DD-PBE0 on HSE06 geometries gives substitutional Ru (Ru_Ge) in Ge (at the measured lattice, charge -1, spin 1/2, about C3v symmetry, nucleus: Ge with 4 Ge at 2.45 Å, 4.08 Å from the atom with the most spin, mean of 3 alike) (remark: sensitive to the k-mesh; rough, as it's sensitive to the k-mesh; the isotropic part lacks core polarization) an isotropic hyperfine coupling A_iso of the ⁷³Ge nucleus of -42.8 MHz and a b(⁷³Ge) (hyperfine tensor with A∥ = a + 2b) of -1.05 MHz.